Calculated properties

| formula | space group | case | measured | functional | remark | result |
|---|---|---|---|---|---|---|
| barium strontium hafnium oxide (BaSrHf2O6) | P4/mmm | -1% biaxial strain in the (001) plane | - | PBEsol | - | lattice constant a 5.788 Å; lattice constant c 4.151 Å; density 8.094 g/cm³; mean distance to the nearest neighbour 2.222 Å; shortest distance from Sr to its first shell of neighbours 2.894 Å; longest distance from Sr to its first shell of neighbours 2.897 Å |
| hafnium titanium vanadium nitride (Hf2TiVN4) | Cmmm | +2% biaxial strain in the (001) plane, other dimensions held | - | PBEsol | - | net magnetic moment 0.12 μB per atom |
| barium titanium niobium oxide (Ba2TiNbO6) | Fm-3m | - | - | SevenNet-l3i5 (machine-learned potential) | - | lowest optical phonon at the zone centre (negative if imaginary) 109.0 cm⁻¹ |
| cesium copper fluoride (Cs3CuF5) | P4/mbm | +3% uniaxial strain along [110], other dimensions held | - | PBEsol+U | - | net magnetic moment 0.11 μB per atom |
| TaNbO4 | Pmmm | +2.4% uniaxial strain along [010] | - | SevenNet-0 (machine-learned potential) | - | volume 12.3 Å³ per atom |
| ordered Hf0.5Zr0.5Se2 | I-4m2 | +3% uniaxial strain along [001] | - | PET-OMat-S+D3(BJ) (machine-learned potential) | - | volume 25.9 Å³ per atom |
| PbLa2ZrO6 | I-42m | - | - | PBE | doubtful: it includes the strain energy of another functional's geometry | formation energy -2.44 eV per atom |
| YLuSi2O7 | C2 | on the lattice of LuInSi2O7 | - | r²SCAN | - | computed smallest direct gap 5.439 eV |
| Al6P5As | P3m1 | at 1 GPa | - | rSCAN | - | mean electron effective mass 0.32 electron masses |
| HfTi2Nb3C5N | Cm | +2.25% shear strain between [001] and [010] | - | PBE | - | density of states within about 0.4 eV of the Fermi level 0.298 states/eV per atom; energy relative to the unstrained cell 3.787 meV/atom; shear stress 4.917 GPa |
| MgCd2S2Se | P3m1 | - | - | PBE | - | volume 26.3 Å³ per atom |
| 2H-SiC | P63mc | started as wurtzite | SiC (cubic, F-43m): smallest direct gap = 6.0 eV (300 K) | PW91 | - | computed smallest direct gap 3.996 eV |